DFT results

SiO2 (101) (P41212) with a BaMg2Sb2 (0001) overlayer was studied in r2SCAN+rVV10 with HSE06 band edges, where its valence offset (film less substrate) equals 4.54 eV and its conduction offset (film less substrate) equals -1.85 eV.

Within r2SCAN+rVV10 with HSE06 band edges, Pnma SrCO3(100) on P4bm Ba2TiSi2O8(100) is found to have a valence offset (film less substrate) of 0.789 eV and a conduction offset (film less substrate) of 1.33 eV.

Within r2SCAN+rVV10 with HSE06 band edges, ilmenite-type CaSnO3 (10-14) with a Rb2PtC2 (10-10) overlayer is found to have a valence offset (film less substrate) of 4.67 eV and a conduction offset (film less substrate) of 1.35 eV.

hexagonal CdSe (10-10) with a SiO2 (101) (I-42d) overlayer, fit 2 was studied in r2SCAN+rVV10 with HSE06 band edges, where its valence offset (film less substrate) equals -3.18 eV and its conduction offset (film less substrate) equals 3.19 eV.

NaBr (100) with a hexagonal CuAlO2 (10-10) overlayer was studied in r2SCAN+rVV10 with HSE06 band edges, where its valence offset (film less substrate) equals 1.46 eV and its conduction offset (film less substrate) equals -0.378 eV.

Within r2SCAN+rVV10 with HSE06 band edges, Na2HgO2 (001) with a SnO2 (110) overlayer, fit 2 is found to have a valence offset (film less substrate) of -1.98 eV and a conduction offset (film less substrate) of -1.91 eV.

Th3P4 (110) with a cubic CdSe (110) overlayer was studied in r2SCAN+rVV10 with HSE06 band edges, where its valence offset (film less substrate) equals -1.02 eV and its conduction offset (film less substrate) equals -0.174 eV.

Within r2SCAN+rVV10 with HSE06 band edges, AgGaS2 (101) with an AlAs (110) overlayer is found to have a valence offset (film less substrate) of 0.722 eV and a conduction offset (film less substrate) of 0.431 eV.